{"compound": "BaO", "space_group": "P4/nmm", "method": "DFT-r2SCAN", "V/N [Å^3/atom]": 20.5}
{"compound": "Bi2Mn3InO11", "space_group": "Pn-3", "method": "DFT-HSE06", "V/N [Å^3/atom]": 10.6}
{"compound": "Li2CuI3", "space_group": "Cmc21", "method": "r2SCAN+rVV10", "V/N [Å^3/atom]": 30.1}
{"compound": "K2In3Sn2B4N4", "space_group": "P-6m2", "method": "DFT-r2SCAN", "V/N [Å^3/atom]": 22.0}
{"compound": "Bi2CuHf4S11Cl", "space_group": "P21/m", "method": "r2SCAN+rVV10", "V/N [Å^3/atom]": 22.8}
{"compound": "ScZrBi2", "space_group": "R-3m", "method": "r2SCAN+rVV10", "V/N [Å^3/atom]": 26.5}
{"compound": "Zn3Ge7P6", "space_group": "I-43m", "method": "DFT-r2SCAN", "V/N [Å^3/atom]": 20.6}
{"compound": "CuZn2GaTe4", "space_group": "I-42m", "method": "HSE06+D3", "V/N [Å^3/atom]": 26.9}